First-principles data

Crystal & Space group & Theory & Result \\
\hline
Ca3Zn8Al3 & Immm & DFT-r2SCAN & shear modulus 39.4 GPa; modulus of elasticity 98.2 GPa; ν 0.25; D$_{calc}$ 4.64 g/cm3; bulk modulus −V(∂P/∂V) 64.5 GPa; elastic anisotropy (universal index) 0.62 \\
Ba3 Hf1 O15 Ta4 & Pc & DFT-r2SCAN & shear modulus 86.0 GPa; modulus of elasticity 219 GPa; ν 0.28; D$_{calc}$ 7.98 g/cm3; bulk modulus −V(∂P/∂V) 163 GPa; elastic anisotropy (universal index) 0.10 \\
Ca4 Cu1 Mg3 & P4/mmm & DFT-r2SCAN & plasma frequency 5.11 eV; root mean square (RMS) electron velocity on the Fermi surface 6.16 ×10⁵ m/s; ρ$_{0λ}$ product 12.9 ×10⁻¹⁶ Ω m²; smallest intraband plasma frequency 4.93 eV; highest plasma frequency ω$_p$ in any direction 5.20 eV; electrical resistivity times electron mean free path (ρ·λ) for transport along the best axis 12.3 ×10⁻¹⁶ Ω m² \\
Na3LiMo2O8·6H2O & R3c & DFT-r2SCAN & per-atom electron population of the occupied Mo(4d) states 3.4; occupied Mo 4d band center relative to the valence band maximum -2.91 eV; per-atom electron population of the occupied O(2p) states 4.9; occupied O 2p band center relative to the valence band maximum -1.85 eV; per-atom electron population of the occupied H(1s) states 0.4; occupied H 1s band center relative to the valence band maximum -5.95 eV \\
B4 Ca3 H12 O3 & Cmc2$_1$ & DFT-r2SCAN & per-atom electron population of the occupied H(1s) states 1.0; occupied H 1s band center relative to the valence band maximum -3.17 eV; per-atom electron population of the occupied B(2p) states 2.4; occupied B 2p band center relative to the valence band maximum -2.08 eV; per-atom electron population of the occupied O(2p) states 5.1; occupied O 2p band center relative to the valence band maximum -2.16 eV \\
Ge7 H8 N2 O15 & C2/c & DFT-r2SCAN & Bader partial charge averaged over N sites -1.19 e; Bader partial charge averaged over H sites 0.51 e; Bader partial charge averaged over Ge sites 2.52 e; Bader partial charge averaged over O sites -1.29 e \\
Ca3 Mg1 O4 & Pmmm & DFT-r2SCAN & nearest-neighbour bond length d(Mg–O) 2.23 angstrom; nearest-neighbour bond length d(Ca–O) 2.29 angstrom \\
Br7 Na2 Rb1 Sn2 & Imm2 & r²SCAN+rVV10 & valence-band separation E$_{v1}$ − E$_{v2}$ 0.39 eV \\